Simulation summary

Zr3TaC4 (space group Pm-3m, no. 221) by DFT (PBEsol) => density 8.555 g/cm³, mean distance to the nearest neighbour 2.302 Å, lattice constant a 4.604 Å, mean distance from Zr to its 6 nearest neighbours 2.302 Å, mean distance from Ta to its 6 nearest neighbours 2.302 Å